DFT results

Formula & Space group & Functional & Result \\
\hline
Ca₂MgPd₂ & Immm & r2SCAN & resistivity times mean free path along worst axis 17.8 ×10⁻¹⁶ Ω m² \\
ZnGa8Al6 & P-3 & r2SCAN & resistivity times mean free path along worst axis 14.1 ×10⁻¹⁶ Ω m² \\
TiCo₃Ga₂ & P4/mmm & r2SCAN & resistivity times mean free path along worst axis 134 ×10⁻¹⁶ Ω m² \\
LaMg₃Ni₈ & R3m & r2SCAN & resistivity times mean free path along worst axis 31.6 ×10⁻¹⁶ Ω m²; spin polarisation of current 15 % \\
Nb₃V₂Mo & Cmmm & r2SCAN & resistivity times mean free path along worst axis 20.3 ×10⁻¹⁶ Ω m² \\
ScHfCo & C2/m & r2SCAN & resistivity times mean free path along worst axis 42.4 ×10⁻¹⁶ Ω m² \\
Mn2NiZn9 & P-1 & r2SCAN & resistivity times mean free path along worst axis 19.7 ×10⁻¹⁶ Ω m² \\
hexagonal Ce₃Al & - & r2SCAN & resistivity times mean free path along worst axis 44.1 ×10⁻¹⁶ Ω m² \\
Co₅Pt & Cm & r2SCAN & resistivity times mean free path along worst axis 12.7 ×10⁻¹⁶ Ω m²; spin polarisation of current 65 % \\
LaCu2Zn3 & P6/mmm & r2SCAN & resistivity times mean free path along worst axis 12.5 ×10⁻¹⁶ Ω m² \\
Sr₆MgZn₅ & Cmmm & r2SCAN & resistivity times mean free path along worst axis 17.8 ×10⁻¹⁶ Ω m² \\
MgFeIn₄ & Pmma & r2SCAN & resistivity times mean free path along worst axis 48.5 ×10⁻¹⁶ Ω m² \\